DFT results

Crystal; Space group; Theory; Remark; Total magnetic moment per atom [μB/atom]
MgTeO4; P2/c; r2SCAN+rVV10; -; 0.0
scheelite-type KTcO4; I41/a; r2SCAN+rVV10; -; 0.0
YCu5; F-43m; r²SCAN; -; 0.0
Tl2MnGeTe4; I-42m; r²SCAN; -; 0.0
CuAg3In; Pnma; r²SCAN; -; 0.0
Ta2VC2; R-3m; GGA-PBEsol; -; 0.0
Ti3NbPb2C2; P3m1; r²SCAN; -; 0.0
Y3S2; R-3m; r²SCAN; -; 0.2
LiRh3; Imm2; r²SCAN; -; 0.0
CsHg2Bi; Pnma; r²SCAN; -; 0.0
Sr5Cd3; I4/mcm; r2SCANh; the magnetic order is undecided; 0.0
Cu2MgSiS4; I-42m; r2SCAN+rVV10; -; 0.0
SrZrO3; Cmcm; r2SCAN+rVV10; -; 0.0
YbCoO3; Pnma; r²SCAN; the magnetic order is undecided; 0.2
ordered W0.875Mo0.125; R-3m; r²SCAN; -; 0.0
Y17Zr6TiO36; P1; r²SCAN; the magnetic order is undecided; 0.0
mullite-type Bi2Al4O9; -; HSE; -; 0.0
FeB2; Pnma; r2SCAN+rVV10; -; 0.0
Ba3Ru2O9; R-3m; r2SCAN+U; -; 0.0
double perovskite La2ZnPtO6; -; HSE; -; 0.0
BiOS; I4/mmm; optB86b-vdW; -; 0.0
ordered Sb2Se2.625S0.375; P-1; HSE06+D3; -; 0.0
Ag2PbSe2S; Cmc21; r2SCAN+rVV10; -; 0.0
Cu72AgSi23; P-6m2; GGA-PBEsol; -; 0.0